formula; symmetry; case; functional; remark; WF [eV]
ScRhPtIn(100); I-4m2; 12.8 Å film; r²SCAN; -; 4.01
CoTeS; P3m1; sheet, 1 layer; HSE06; doubtful; 4.89
Cu4Al3; R3m; (11-20) surface, 6.8 Å film; PBEsol+D3(BJ); -; 4.37
Hf3RuPd2(110); P4/mmm; 9.0 Å film; r2SCAN+SOC; -; 4.05
Sc5Co4Cu(110); P4/mmm; 4.3 Å film; HSE06; -; 3.10
Sc3PdGa2; P4/mmm; (101) surface, 12.6 Å film; r2SCAN+SOC; -; 3.46
CrTi2MoN4(11-20); P3m1; 5.6 Å film; HISS; doubtful: this k-mesh is coarse for a metal; 3.48
Mg2LaPd2; I4/mmm; (100) surface, 4.1 Å film; PBEsol; -; 3.49
SrScP; -; (100)-oriented slab, about 10 Å thick (on the ordered crystal's own axes), with Y for the outermost Sc; PBEsol; -; 2.93
LiFeN(100); Pmn21; 5.7 Å film; PBEsol; -; 3.42
SrPd2P4(100); I4/mmm; 10.3 Å film; r²SCAN; -; 4.46
Co2NiSi3; -; (11-20)-oriented slab, about 8 Å thick ({110} on the underlying cubic axes), with Pd for the outermost Co; PBEsol; -; 4.81
NiAlP; F-43m; (110) surface, 3.8 Å film; PBEsol; -; 4.51
CaY2Cu6; P6/mmm; (10-10) surface, 18.8 Å film; HISS; -; 3.53
RuRh3(100); I4/mmm; 5.7 Å film; r2SCAN-L; -; 4.84
Ta2Nb5; -; (0001)-oriented slab, about 13 Å thick ({111} on the underlying cubic axes), with V for the outermost Ta; r²SCAN; doubtful; 3.92
Ag6ZnGa5; C2/m; (010) surface, 8.7 Å film; HSE06; -; 4.22
TiRuIrAl; -; (110)-oriented slab, about 11 Å thick, with Tl for the outermost Al; LDA; -; 4.44
La5NS4(010); R-3m; 7.9 Å film; HSE06; -; 2.04
ZrTiMoPd; F-43m; (110) surface, 6.8 Å film; mBEEF; -; 4.31
La3Pt3P2; -; (001)-oriented slab, about 8 Å thick (on the ordered crystal's own axes), with Au for the outermost Pt; rMS-RPBEl; -; 3.62
CaPd4P2; P42/mnm; (001) surface, 9.2 Å film; r2SCAN-L; -; 4.10
CuZn2Al; -; (100)-oriented slab, about 9 Å thick (on the ordered crystal's own axes), with Au for the outermost Al; MS-PBEl; -; 4.69
TaNiGa; P-62m; (10-10) surface, 21.7 Å film; PBEsol; -; 4.33
La8PdSn2; -; (001)-oriented slab, about 13 Å thick (on the ordered crystal's own axes), with Lu for the outermost La; PBEsol; -; 3.25
Sc5In2Al(100); I4/mmm; 11.1 Å film; r2SCAN+D3(BJ)-ATM; -; 3.59
MoCu(110); P4/mmm; 5.4 Å film; r²SCAN; -; 4.22
La3In2Ga2; C2/m; (010) surface, 8.3 Å film; optB88-vdW; -; 3.31
Pt2NiSi4(11-20); R-3m; 7.5 Å film; HISS; -; 5.08
SrPdAuSn2(100); P4/nmm; 7.0 Å film; PBEsol; -; 3.85
VFePt2; Pmmn; (100) surface, 4.3 Å film; MVS; doubtful; 4.77
CaLaCuGa; -; (110)-oriented slab, about 10 Å thick, with Mg for the outermost Ca; r²SCAN; -; 3.29